Q: What does r2SCAN+rVV10 give for a (11-20) slab of rhombohedral ZnAlAsS (R3m, no. 160) (7.8 Å thick layer)?
A: The theoretical band gap is 2.38 eV.

Q: What does DFT-HSE06 give for tetragonal Mg2La2Bi2O (I4/mmm, no. 139)?
A: The density of states within about 0.4 eV of the Fermi level is 0.371 states/eV per atom.

Task: estimate the DFT-PBEsol result for the (100) surface of CaZrV2O8 (I-4m2) (10.5 Å film).
Answer: ionization energy 7.38 eV

Q: What does DFT-r2SCAN give for neutral antisite Hf on the Nb sublattice in trigonal HfTa2NbN4 (P3m1, no. 156) (calculated in a cell of 32 atoms)?
A: The mean outward shift of the defect site's first shell of neighbours is 0.022 Å and the largest shift of a host atom is 0.024 Å.

Q: What does PET-OMat-S (machine-learned potential) give for tetragonal Ti2NbCu12 (I4/m, no. 87)?
A: The elastic constant C44 is 56.47 GPa, the highest zone-centre vibration of the computed cell is 262.9 cm⁻¹, the energy of mixing from NbCu4 and TiCu4 in the I4/m structure is 1.658 meV/atom, the Poisson's ratio (Hill average) is 0.373, the longitudinal speed of sound in a polycrystal is 4.820 km/s and the transverse speed of sound in a polycrystal is 2.172 km/s.

Task: estimate the DFT-r2SCAN result for a neutral As vacancy (site 3 of 3) in La2Pd3AuAs4 (P-4m2) (30-atom cell, from the pure elements).
Answer: formation energy 1.81 eV

Q: What does DFT-PBEsol give for a Ga atom occupying a Pt lattice site (site 1 of 2) in a sheet of ordered Hf0.5Ti0.5PtSe4 (1-in-4 replacement)?
A: The lattice constant a is 6.151 Å, the lattice constant b is 7.061 Å, the height between the outermost atoms is 3.319 Å, the mean distance from the doped site to its 6 nearest neighbours is 2.598 Å and the change in area per atom is 0.079 %.

Q: What does r2SCAN+SOC give for a (11-20) slab of hexagonal YTaN2 (P63/mmc, no. 194) (7.9 Å thick layer) (remark: doubtful: it includes the strain energy of another functional's geometry)?
A: The surface energy is 2.31 J/m².

Q: What does DFT-r2SCAN give for Sr2Pd4SnGe3 (P-4m2)?
A: The volume is 20.6 Å³ per atom.

Task: estimate the DFT (LDA) result for a (001) slab of tetragonal Li2O (P42/mnm, no. 136) (13.8 Å thick layer) (remark: doubtful: it includes the strain energy of another functional's geometry).
Answer: surface energy 1.34 J/m²

Q: What does HLE17 give for cubic Sc4C3 (I-43d, no. 220)?
A: The theoretical widest gap near the Fermi level is 0.545 eV and the theoretical gap between filled and empty levels is 0.545 eV.

Q: What does DFT-r2SCAN give for rhombohedral BaMnF6 (R-3m, no. 166)?
A: The magnetic moment is 0.38 μB per atom.